Calculated properties

When K3NiO2 (P42/mnm) is calculated with HSE06, the calculated E$_{gap}$ is 2.68 eV.
We ran HSE06 on BiZn$_2$SbO$_6$ (R3) and found that its calculated E$_{gap}$ is 3.55 eV.
We ran r2SCAN on VMnNiIr (Pmmm) and found that its calculated E$_{gap}$ is 0.00 eV.
When LaSb$_3$Se$_6$ (P2$_1$/m) is calculated with HSE06, the calculated E$_{gap}$ is 1.18 eV.
When Na3LaP2 (P-3m1) is calculated with HSE06, the calculated E$_{gap}$ is 1.62 eV.
We ran GW (G₀W₀@r²SCAN) on Zn$_2$GeSe$_4$ (I$\bar{4}$2m) and found that its calculated E$_{gap}$ is 2.87 eV.
We ran r2SCAN on Li$_9$SrCd$_3$ (C2/m) and found that its calculated E$_{gap}$ is 0.00 eV.
When NdBi(PO$_4$)$_2$ (I$\bar{4}$m2) is calculated with HSE06 (remark: 4f levels left out), the calculated E$_{gap}$ is 6.17 eV.